r²SCAN run on GdInO3 (P63cm), neutral missing O atom (v_O), 4b site (1/3, 2/3, 0.25), O-rich conditions finished: energy of formation with atoms fixed at their unrelaxed positions = 4.43 eV, total magnetic moment change ΔM = 0.0 μB
r²SCAN run on YbNi2B2C (I4/mmm) finished: E_f = -0.51 eV per atom
HSE06 run on tungstenite (WS2) (P63/mmc), C–C defect pair (C_S–C_S) finished: pair binding energy for Fermi level at the valence band maximum (positive means attraction) = 0.70 eV, pair binding energy for Fermi level in the middle of the gap (positive means attraction) = 0.65 eV, pair binding energy for Fermi level at the conduction band minimum (positive means attraction) = 0.33 eV, pair binding energy for neutral defects (positive means attraction) = 0.70 eV
HSE06 run on (101)-oriented Sr2Sn surface (Pnma), outermost layer Sr, subsurface Sn, from the bulk band edges finished: valence band maximum below the vacuum level = 3.07 eV
r²SCAN with HSE06 band edges run on aragonite CaCO3, Na on the Ca site (Na_Ca) (remark: further charges may be stable) finished: number of unpaired electrons in the 0 charge state = 1, number of unpaired electrons in the -1 charge state = 0.00
r²SCAN run on (100)-oriented Fe3S surface (I-4), outermost layer Fe, subsurface S, Fe, Fe and Fe finished: outward displacement of the outermost Fe atoms relative to the slab centre = -0.27 Å
r²SCAN run on La2SiO5 (C2/c), neutral missing Si atom (v_Si), Si-rich regime finished: total magnetic moment change ΔM = 0.0 μB
r²SCAN with HSE06 band edges run on scheelite-type SrCrO4, F on the O site (F_O), under the most favorable growth conditions for the defect (remark: further charges may be stable) finished: formation energy at the VBM for charge state +1 = -1.22 eV, formation energy at the VBM for charge state 0 = 1.15 eV
r²SCAN with HSE06 band edges run on AgZn2GaSe4 (I-42m), Zn on Ag's site finished: charge-state transition level (+1/0) referenced to the VBM = 1.82 eV, donor ionization energy (+1/0) = 0.02 eV
r²SCAN+rVV10 with HSE06 band edges run on BaSnS3 (Pnma), S self-interstitial (S_i) finished: charge-state transition level (+2/+1) referenced to the VBM = 0.29 eV, charge-state transition level (+2/+1) under the CBM = 1.40 eV, charge-state transition level (+1/0) referenced to the VBM = 0.88 eV, donor ionization energy (+1/0) = 0.81 eV
HSE06 run on Ba4TiN4 (P-1), C on the N site (C_N), site multiplicity 2, Wyckoff letter i, coordinates 0.08, 0.64, 0.14 (remark: further charges may be stable) finished: charge-state transition level (+3/+2) referenced to the VBM = 0.40 eV, charge-state transition level (+3/+2) under the CBM = 1.27 eV, charge-state transition level (+2/0) referenced to the VBM = 0.83 eV, charge-state transition level (+2/0) under the CBM = 0.84 eV, acceptor ionization energy (0/-1) = 0.96 eV, charge-state transition level (0/-1) under the CBM = 0.71 eV
r²SCAN run on cubic Y2O3 (Ia-3), Ge on Y's site next to Zr on Y's site finished: lowest obtained energy ΔE_min at 5.31 Å defect spacing and charge +2, measured from the closest-pair configuration = 0.12 eV, lowest obtained energy ΔE_min at 5.35 Å defect spacing and charge +2, measured from the closest-pair configuration = 0.08 eV
HSE06 run on (010)-oriented Cs2CoO3 surface (Cmce), outermost layer Cs, subsurface O, from the bulk band edges finished: E_vac − E_CBM = 1.12 eV
HSE06 run on Mg2CdTe3 (Cc), Te vacancy, site 4a at 0.37 0.09 0.12 (remark: further charges may be stable) finished: charge-state transition level (+2/0) referenced to the VBM = 1.36 eV, charge-state transition level (+2/0) under the CBM = 1.35 eV, charge-state transition level (0/-2) referenced to the VBM = 2.36 eV, charge-state transition level (0/-2) under the CBM = 0.35 eV
r²SCAN run on Al2Mo3O12 (Pbcn) finished: formation energy relative to the convex hull = 0.0 meV per atom, cohesive energy (E_coh) = 5.88 eV per atom, mass per unit volume = 3.42 g/cm3
HSE06 run on monoclinic HfO2, vacancy–Ti defect pair (v_O–Ti_Hf) finished: pair binding energy for Ti_Hf^{×} + v_O^{••} -> (Ti_Hf–v_O)^{••} (positive means attraction) = 0.51 eV, pair binding energy for Ti_Hf^{×} + v_O^{•} -> (Ti_Hf–v_O)^{•} (positive means attraction) = 1.06 eV, pair binding energy for Ti_Hf′ + v_O^{•} -> (Ti_Hf–v_O)^{×} (positive means attraction) = 0.63 eV, pair binding energy for Ti_Hf′ + v_O^{×} -> (Ti_Hf–v_O)′ (positive means attraction) = 0.17 eV, pair binding energy for Ti_Hf′′ + v_O^{×} -> (Ti_Hf–v_O)′′ (positive means attraction) = 0.28 eV
r²SCAN run on (11-1)-oriented La2CuSbS6 surface (P21/c), outermost layer half a plane of S, subsurface La finished: electron work function = 5.52 eV
r²SCAN run on BaAuGa (P213), (110) surface, ending in Ba over BaAuGa finished: electron work function = 2.33 eV
r²SCAN+U+rVV10 run on (-212)-oriented CoAuF6 surface (P-1), outermost layer half a plane of F, subsurface half a plane of F and F, from the bulk band edges finished: valence band maximum below the vacuum level = 9.50 eV
r²SCAN+rVV10 with HSE06 band edges run on Sb3AsSe6 (P21/m), missing Se atom (v_Se), Wyckoff position 2e (0.03, 0.25, 0.88), at the chemical potential limit most favorable to the defect (remark: further charges may be stable) finished: formation energy at the VBM for charge state +2 = 0.58 eV, formation energy at the VBM for charge state 0 = 0.83 eV
r²SCAN+U run on (010)-oriented Cs2Cr(SO4)2·6H2O surface (P21/c), outermost layer O, subsurface H, from the bulk band edges finished: E_vac − E_CBM = 1.78 eV
HSE06 run on LaFeN2 (P3121), (10-10) surface, ending in N over LaFe, from the bulk band edges finished: valence band maximum below the vacuum level = 4.45 eV
r²SCAN run on CaPt2Si2 (P4/nmm), (001) surface, ending in Si over 2 Pt finished: electron work function = 4.66 eV
r²SCAN+U run on (11-20)-oriented La7Mo7O30 surface (R-3), outermost layer O, subsurface O and La, from the bulk band edges finished: valence band maximum below the vacuum level = 5.11 eV